| crystal | symmetry | case | method | result |
|---|---|---|---|---|
| beta-magnesium molybdate | - | uniaxial strain ε = +1.5% along [100] | HSE06 | longest distance from Mo to its first shell of neighbours 1.840 Å; mean transverse strain -0.456 % |
| TiMo7 | Cmmm | -2% biaxial strain in the (100) plane | r2SCAN | longest distance from Mo to its first shell of neighbours 2.724 Å; strain normal to the (100) plane 1.516 % |
| monoclinic intermetallic RuMo3 | No. 11 | at 3 GPa | r2SCAN | longest distance from Mo to its first shell of neighbours 2.985 Å; change in volume -1.101 % |
| orthorhombic intermetallic MoRu3Ni2 | No. 38 | uniaxial strain ε = -1% along [100] | r2SCAN | longest distance from Mo to its first shell of neighbours 2.752 Å; mean transverse strain 0.284 % |
| monoclinic titanium molybdenum sulfide (TiMo2S6) | No. 8 | -2% (100) biaxial strain | r2SCAN+D3(BJ) | longest distance from Mo to its first shell of neighbours 2.440 Å; strain normal to the (100) plane 1.771 % |
| orthorhombic intermetallic MoCo5 | No. 65 | +1.5% (100) biaxial strain | r2SCAN | longest distance from Mo to its first shell of neighbours 2.618 Å; strain normal to the (100) plane -1.889 % |
| monoclinic Mo1 S1 Se3 W1 | No. 11 | at 1 GPa | r2SCAN+D3(BJ) | longest distance from Mo to its first shell of neighbours 2.532 Å; change in volume -2.075 % |
| monoclinic Ge2 Mo1 Si6 W3 | No. 6 | uniaxial strain ε = +3% along [010] | r2SCAN | longest distance from Mo to its first shell of neighbours 2.683 Å; mean transverse strain -0.363 % |
| monoclinic intermetallic Cr4Mo3 | No. 12 | +1.5% (001) biaxial strain | r2SCAN | longest distance from Mo to its first shell of neighbours 3.041 Å; strain normal to the (001) plane -1.206 % |
| V6Cr2Mo3In | Immm | at 3 GPa | r2SCAN | longest distance from Mo to its first shell of neighbours 3.043 Å; change in volume -1.370 % |
| monoclinic intermetallic Nb4Mo8IrRh3 | No. 8 | +3% (001) biaxial strain | r2SCAN | longest distance from Mo to its first shell of neighbours 3.338 Å; strain normal to the (001) plane -1.853 % |
| monoclinic Mo1 Se1 Te1 | No. 6 | -0.5% (001) biaxial strain | r2SCAN+D3(BJ) | longest distance from Mo to its first shell of neighbours 2.867 Å; strain normal to the (001) plane 0.606 % |
| Nb2TaMo6 | C2/m | -1.5% uniaxial strain along [100] | r2SCAN | longest distance from Mo to its first shell of neighbours 2.795 Å; mean transverse strain 0.540 % |
| NbWMoSe6 | Cm | -1% biaxial strain in the (010) plane | r2SCAN+D3(BJ) | longest distance from Mo to its first shell of neighbours 2.536 Å; strain normal to the (010) plane 0.329 % |
| orthorhombic intermetallic TiTaRe2Mo2 | No. 44 | at 10 GPa | r2SCAN | longest distance from Mo to its first shell of neighbours 2.569 Å; change in volume -3.495 % |
| monoclinic intermetallic TiAlMo12 | No. 10 | at 6 GPa | r2SCAN | longest distance from Mo to its first shell of neighbours 3.147 Å; change in volume -2.315 % |
| monoclinic MoAs2 (molybdenum diarsenide) | No. 12 | +2% (010) biaxial strain | r2SCAN | longest distance from Mo to its first shell of neighbours 3.286 Å; strain normal to the (010) plane -1.212 % |
| monoclinic intermetallic Mo4Rh8Co3Ni | No. 8 | -1% (010) biaxial strain | PBEsol | longest distance from Mo to its first shell of neighbours 2.705 Å; strain normal to the (010) plane 0.725 % |
| Mg3MoN4 | Pmn21 | - | HSE06 | longest distance from Mo to its first shell of neighbours 1.859 Å |
| NbW2Mo4 | C2/m | -1.6% uniaxial strain along [001] | r2SCAN | longest distance from Mo to its first shell of neighbours 2.810 Å; mean transverse strain 0.511 % |
| orthorhombic intermetallic Ta5Mo | No. 65 | - | r2SCAN | longest distance from Mo to its first shell of neighbours 2.837 Å |
| orthorhombic As1 C1 Mo3 | No. 63 | +0.5% (001) biaxial strain | r2SCAN | longest distance from Mo to its first shell of neighbours 2.130 Å; strain normal to the (001) plane -0.397 % |
| orthorhombic intermetallic Mo4Ir2PtAg | No. 25 | +1.5% (001) biaxial strain | r2SCAN | longest distance from Mo to its first shell of neighbours 2.863 Å; strain normal to the (001) plane -1.023 % |
| orthorhombic intermetallic Mo2Ag3Co3 | No. 38 | uniaxial strain ε = -1.5% along [010] | PBEsol | longest distance from Mo to its first shell of neighbours 2.860 Å; mean transverse strain 0.559 % |